First-principles data

Sn₂BiAgSe₄ (C2/m, No. 12)
functional: HSEsol
calculated E_g^dir: 0.41 eV
calculated density: 7.17 g/cm3
formation energy with respect to competing phases: 33 meV atom⁻¹

In2Te3 (P21)
functional: r2SCAN+rVV10
ΔH_f: -0.4 eV atom⁻¹
expt.: In2Te3 (F-43m): formation enthalpy = -47.4 kcal/mol (298 K, combustion calorimetry)

Ir₂Hf₃Si₃ (Cmcm, No. 63)
functional: PBE
calculated bandgap energy: 0.0 eV

Li2CdGeSe4 (Pmn21)
functional: HSEsol
ΔH_f: -0.9 eV atom⁻¹